Simulation summary

At the r2SCAN+rVV10 level, the sodium chloride (100)/InGaP₂(001) [zincblende (100)] interface shows a work of separation W_sep of 0.518 J m⁻², a smallest cross-interface atomic separation of 2.96 Å and an interface dipole (ID) of -1.21 eV.

At the r2SCAN+rVV10 level, the molybdenum trioxide (100)/lanthanum fluoride selenide (101̄0) interface shows a work of separation W_sep of 0.407 J m⁻², a smallest cross-interface atomic separation of 2.49 Å and an interface dipole (ID) of 1.65 eV.

According to r2SCAN+rVV10, the Te₂SO₇(010)/SrAgP(101̄4) interface, coincidence cell 2 has a work of separation W_sep of 1.13 J m⁻², a smallest cross-interface atomic separation of 2.44 Å and an interface dipole (ID) of 3.25 eV.

According to r2SCAN+rVV10 with HSE06 band edges, P42/mnm GeO2(100) on P42/nmc ZrO2(100) has a VBO (film − the substrate) of -0.0520 eV and a CBO (film − the substrate) of -1.99 eV.